DFT results

With r2SCAN+rVV10, we obtain for a free-standing (101) slab of nonpolar orthorhombic (Pbcn) HfO2 with 8 cation layers (indexed on a 4.9 × 5.7 × 5.2 Å cell, with 2 H2O taken up on each face per 41 Å² cell) (remark: not checked against measurements) a mean cation–OH bond distance for 3-fold coordinated OH at the surface of 2.29 angstrom, a mean net Bader charge of OH bridging 3 cations at the surface of -0.69 e, a mean bond length of surface oxygen with 2 cation neighbours of 2.03 angstrom and a mean net Bader charge of surface O coordinated to 2 metal atoms of -1.31 e. Calculations on a free-standing (100) film of 8 cation layers cut from tetragonal (P42/nmc) Hf0.5Zr0.5O2 (indexed on a 3.6 × 3.6 × 5.2 Å cell, Hf and Zr in alternate planes, with 3 HF taken up on each face per 37 Å² cell) with r2SCAN+rVV10 (remark: not checked against measurements; it may have no barrier to the lower form; sensitive to the arrangement of H; only metastable) yield an average bond length of 3-fold cation-coordinated OH at the termination with the higher vacuum level of 2.29 angstrom, a mean q_Bader of OH bound to 3 cations (face with higher E_vac) of -0.68 e, an average bond length of H2O bonded to 1 cation on the surface with the higher vacuum level of 2.31 angstrom and an avg. Bader charge of 1-fold cation-coordinated H2O on the slab face with higher E_vac of 0.05 e.